{"formula": "LaTaO4", "sg": "Cmc21", "xc": "r2SCAN", "calculated density [g/cm³]": 7.77, "cohesion energy [eV/atom]": 7.37}